{"compound": "LiIn5Se8", "space_group": "F-43m", "method": "r2SCAN+rVV10", "net spin moment [Bohr magnetons per atom]": 0.00}
{"compound": "nickel indium antimonide Ni3In2Sb", "space_group": "P-3m1", "method": "r2SCAN", "formation enthalpy [eV atom⁻¹]": -0.19}
{"compound": "CaC2S2O6F6", "space_group": "R-3", "method": "HSE06", "theoretical E_g^dir [eV]": 8.72}
{"compound": "Ca2Fe2O5", "space_group": "Cmc21", "method": "r2SCAN+U", "maximum on-site magnetic moment [μ_B]": 3.88, "spontaneous magnetization [T]": 0.00, "E(lowest non-FM order) − E(FM) [meV per magnetic atom]": -64, "expt.": "Ca2Fe2O5 (Pnma): ordered moment = 4.5 μB (for Fe, 4.2 K)"}